First-principles data

Within rev-vdW-DF2, the point defect H$_{i}^{0}$ in Sb$_{4}$Se$_{3}$ [R$\bar{3}$m] (28-atom host supercell, Se-rich regime) is found to have a formation energy of 1.02 eV. HfAu2Al [P63/mmc] was studied in DFT-r2SCAN, where its ΔE$_{f}$ equals -0.52 eV/atom.